Q: What does r2SCAN0 give for SrMnZr7O16 (space group P1) (remark: the magnetic order is undecided)?
A: The magnetic moment is 0.20 μB/atom.

Q: What does r2SCAN+rVV10 give for Ba3Sb2S7 (space group C2/c, #15)?
A: The magnetic moment is 0.00 μB/atom.

Q: What does r2SCAN give for YTiO3F (space group C2/m, #12)?
A: The magnetic moment is 0.00 μB/atom.

Task: estimate the r2SCAN+rVV10 result for Cr16Ta15VO88 (space group R3m, #160).
Answer: magnetic moment 0.00 μB/atom

Task: estimate the PBEsol result for CdZr6N4 (space group Cmcm, #63).
Answer: magnetic moment 0.00 μB/atom

Q: What does r2SCAN+rVV10 give for RbGd2AgS4 (space group Cmcm, #63)?
A: The magnetic moment is 0.00 μB/atom.

Task: estimate the r2SCAN+rVV10 result for Ag2GaAlSe4 (space group I-4).
Answer: magnetic moment 0.00 μB/atom

Q: What does r2SCAN+rVV10 give for YB2C2 (space group P4/mbm)?
A: The magnetic moment is 0.00 μB/atom.